DFT results

* PtPd2Ni6 (C2/m), on the lattice of PtPd2Cu6: DFT-PBEsol DOS within ~0.2 eV of EF 1.622 states/eV per atom, spin polarization P close to the Fermi level -76.70 %, largest local magnetic moment (spin contribution) 0.765 μB
* Nb2PtCo3 intermetallic (R-3m): r²SCAN+rVV10 (remark: doubtful: the average over energy may be far from the value at the Fermi level itself, and can even change the other way) DOS within ~0.2 eV of EF 1.378 states/eV per atom
* MgTiPt4Ga2 intermetallic (Amm2): optPBE-vdW DOS within ~0.2 eV of EF 0.476 states/eV per atom
* copper zinc germanide (Cu4ZnGe) (P-1): DFT-PBEsol (remark: doubtful: it relaxed to a cell whose proportions differ from the given one's by over 8%) DOS within ~0.2 eV of EF 0.269 states/eV per atom